First-principles data

- HfKLaO6Ru [F-43m]: WC (remark: doubtful: it includes the strain energy of another functional's geometry) formation energy from the elements -2.69 eV/atom
- NbSSe [P3m1]: PBE+D3(BJ) formation energy from the elements -1.00 eV/atom
- O12Pb3Sn3W [R3]: LDA (remark: doubtful: it includes the strain energy of another functional's geometry) formation energy from the elements -1.82 eV/atom
- C5Si9 [R3m]: PBE (remark: doubtful: it includes the strain energy of another functional's geometry) formation energy from the elements 0.12 eV/atom
- PdPt3Si4 [Pm]: PBEsol (remark: doubtful: it includes the strain energy of another functional's geometry) formation energy from the elements -0.70 eV/atom
- GeO2Sn [P4mm]: PBEsol (remark: doubtful: it includes the strain energy of another functional's geometry) formation energy from the elements -1.23 eV/atom
- PbBi2ZrO6 [R3]: PW91 (remark: doubtful: it includes the strain energy of another functional's geometry) formation energy from the elements -1.79 eV/atom
- Cu3PTe4 [I-42m]: PET-OMat-S (machine-learned potential) formation energy from the elements -0.02 eV/atom
- CuGeIn2O6 [P-6m2]: r2SCAN (remark: doubtful: it includes the strain energy of another functional's geometry) formation energy from the elements -1.47 eV/atom
- Sn2CSiO8 [Cmmm]: MACE-MPA-0 (machine-learned potential) formation energy from the elements -1.46 eV/atom
- HfSe8Ti2Zr [P422]: PBEsol formation energy from the elements -0.95 eV/atom
- As5Ca4NiPd4 [Cmcm]: PBE formation energy from the elements -0.86 eV/atom